Computed values

Calculations on interstitial zirconium (Zr_i) diffusion in N6 Ta5 (space group P63/mcm) with RPBE on r2SCAN geometries (remark: not checked against measurements; a lower path may be missing; may be a little too low, as the path may rely on the cell's periodic images) yield an activation energy for migration in the [001] direction of 6.21 eV, an upper bound on the 3D migration barrier of 6.62 eV, a highest saddle-point energy along the Zr diffusion path relative to bulk Zr of 6.47 eV and a diffusion barrier between interstitial sites, excluding paths that rest on a host atom's site of 14.33 eV.
With r2SCAN, we obtain for vacancy-assisted bismuth migration in gold (space group Fm-3m) (occupying the Au lattice site, associated with a missing Au atom) (remark: not checked against measurements) a migration barrier in all three dimensions of 0.47 eV, a highest transition-state energy among the impurity hops, referenced to the ground-state impurity–vacancy complex of 0.38 eV and an Eb(solute–vacancy), with Eb > 0 for attraction of 0.23 eV.
With RPBE on r2SCAN geometries, we obtain for vacancy-assisted titanium migration in Al3 Ru2 (space group I4/mmm) (occupying the Al lattice site, associated with a missing Al atom) (remark: not checked against measurements; a lower, disordered structure isn't counted; an upper bound; activation energies built on it missed their lab check) an Em in the (001) plane of 0.84 eV, an upper bound on the 3D migration barrier of 3.26 eV and a highest transition-state energy among the impurity hops, referenced to the ground-state impurity–vacancy complex of 0.84 eV.
Calculations on diffusion of the pair of substitutional S and a vacancy on Sc sites along the Σ5 (310)[001] symmetric tilt grain boundary in L12 Al3Sc with PBEsol (remark: not checked against measurements; a path might leave an antisite behind; a lower path may exist) yield an energy barrier to migration along [1-30] of 3.59 eV.
Calculations on vacancy-assisted calcium migration in nickel monoaluminide (space group Pm-3m) (initial configuration Ca on Ni site plus V(Ni), ground-state pair has Ca shifted to the Al site) with RPBE on r2SCAN geometries (remark: not checked against measurements; an upper bound; activation energies built on it missed their lab check) yield a migration barrier in all three dimensions of 2.46 eV and a highest transition-state energy among the impurity hops, referenced to the ground-state impurity–vacancy complex of 0.60 eV.
Calculations on diffusion of the interstitial C along the Σ5 (310)[001] symmetric tilt grain boundary in fluorite CoSi2 with r2SCAN (remark: not checked against measurements) yield an energy barrier to migration along [001] of 1.66 eV and an energy barrier to migration along [1-30] of 2.30 eV.
Calculations on diffusion of the pair of substitutional W and a vacancy on Si sites in bulk fluorite NiSi2 with PBEsol (remark: not checked against measurements) yield a migration energy (Em) of 2.29 eV.
With PBEsol on r2SCAN geometries, we obtain for Ti migration by the interstitial mechanism in TaB2 (space group P6/mmm) (remark: not checked against measurements) an Em in the (001) plane of 1.67 eV, a migration barrier in all three dimensions of 1.82 eV, a highest saddle-point energy along the Ti diffusion path relative to bulk Ti of 10.99 eV, an energy cost of the true interstitial over the most stable form, where it replaces a host atom on its site of 0.60 eV and a diffusion barrier between interstitial sites, excluding paths that rest on a host atom's site of 1.07 eV.
Calculations on vacancy-assisted gold migration in Al1 Os1 (space group Pm-3m) (occupying the Os lattice site, associated with a missing Os atom) with r2SCAN (remark: not checked against measurements; an upper bound; activation energies built on it missed their lab check) yield a migration barrier in all three dimensions of 3.16 eV and a highest transition-state energy among the impurity hops, referenced to the ground-state impurity–vacancy complex of 2.24 eV.
Calculations on diffusion of the interstitial H along the Σ9 (221)[1-10] symmetric tilt grain boundary in CsCl-type RuAl with r2SCAN (remark: not checked against measurements) yield an energy barrier to migration along [1-10] of 0.42 eV, an energy barrier to migration along [11-4] of 0.71 eV, an excess migration barrier over bulk for the easiest direction of 0.23 eV and a migration barrier in the easiest direction minus the bulk's, plus the segregation energy of -0.22 eV.
Calculations on diffusion of the pair of substitutional Mg and a vacancy on Al sites along the Σ5 (310)[001] symmetric tilt grain boundary in CsCl-type IrAl with PBEsol (remark: not checked against measurements) yield an energy barrier to migration along [001] of 1.67 eV, an energy barrier to migration along [1-30] of 4.83 eV, an excess migration barrier over bulk for the easiest direction of -1.11 eV and a migration barrier in the easiest direction minus the bulk's, plus the segregation energy of -1.23 eV.
Calculations on vacancy-assisted sodium migration in dititanium nitride (space group P42/mnm) (occupying the Ti lattice site, associated with a missing Ti atom) with PBEsol on r2SCAN geometries (remark: not checked against measurements; activation energies built on it missed their lab check) yield an activation energy for migration in the [001] direction of 2.34 eV, an upper bound on the 3D migration barrier of 2.61 eV and a highest transition-state energy among the impurity hops, referenced to the ground-state impurity–vacancy complex of 0.84 eV.